According to r²SCAN, Rh migration by the vacancy mechanism in W2C (P-31m) (on W's site, paired with a vacancy of W) has a rhodium Bader net charge in the minimum-energy state of -0.08 e, a magnetic moment of Rh in the lowest-energy state of 0 μ_B, a relaxation volume Ω_rel of the lowest-energy state of -4.8 Å^3 and a shortest Rh–C interatomic distance in the most stable configuration of 2.04 Å. At the ωB97M-V//r²SCAN+rVV10 level, the reaction Mg* + 2 F* + PEt3(g) → Mg vacancy + MgF2(PEt3)(g) at a top Mg atom (originally bonded to 5 F) on (110)-oriented MgF2 surface (surface unit cell of 1.58 nm²) (remark: not checked against measurements) shows an overall reaction energy per atom removed of 4.82 eV. At the r²SCAN level, Sc3OsC4 (Immm) (remark: not checked against measurements; the lattice has imaginary phonons at 295 K in one or more functionals) shows a C s contribution to the projected density of states at the Fermi level of 1 % and a C p contribution to the projected density of states at the Fermi level of 37 %. According to r²SCAN, the complex formed by a gallium substitutional on aluminum and a gallium substitutional on aluminum in alpha-alumina (R-3c) (q = 0) (remark: such values missed their lab check) has an initial-state contribution to the O 1s XPS binding-energy shift from the pristine crystal, averaged over 3 atoms 1.5 Å from the defect centre of 0.03 eV and an initial-state contribution to the O 1s XPS binding-energy shift from the pristine crystal, averaged over 6 atoms 2.8 Å from the defect centre of 0.18 eV. At the HSE level, an O-vacancy defect near the SiO2–4H-SiC(1-100) interface (1.3 Å into the amorphous SiO2 from interface 1, at a site bonded to 2 Si, Fermi level at the VBM of 4H-SiC, against O2 molecules) (remark: one site in one model; not converged with the cell's size; not checked against measurements) shows a formation energy for a defect charge of +1 of 5.98 eV. According to harmonic transition-state theory on r²SCAN+rVV10//rev-vdW-DF2, the reaction HfHCpCl* → HfH(Cp)* + Cl* on Hf/N-terminated HfN(100) (remark: the same calculation in rev-vdW-DF2 missed its lab check on barriers) has a log10 of the forward rate constant in s⁻¹ at 200 °C of 3.4, a log10 of the forward rate constant in s⁻¹ at 300 °C of 5.0, a log10 of the forward rate constant in s⁻¹ at 400 °C of 6.1 and a 300 °C reverse rate constant per site at unit coverages, log10(k/s⁻¹) of 8.1. At the r²SCAN-D4//ωB97X-D3(BJ) level, gaseous Y(allyl)3 (name: tris(allyl)yttrium) (remark: not checked against measurements) shows an ionisation energy (vertical) of 6.93 eV, an adiabatic ionisation energy of 6.89 eV, an AEA of 0.47 eV and a vertical electron detachment energy of the anion of 0.60 eV. According to rev-vdW-DF2, the reaction Ti(N(CH3)2)3(Cp)* → Ti(CH3NCH2)(N(CH3)2)2(Cp)* + H* on Si-terminated C54-TiSi2(111) precovered with 2.8 (Cp) per nm² (1.82 nm² surface supercell) (remark: this method missed its lab check on clean surfaces' barriers; it binds differently on the clean surface) has an E_TS(covered) − E_TS(clean), both relative to the gas phase of 0.47 eV.